Calculated properties

YHf5N6 (space group C2/m), neutral Hf vacancy (site 1 of 3), 36-atom cell | r2SCAN+SOC | average DOS within approximately ±0.4 eV of the Fermi level 0.206 states/eV per atom
Ta$_5$W (110) surface (space group P4/mmm), 6.9 Å film | r2SCAN+SOC | surface formation energy 2.8 J/m2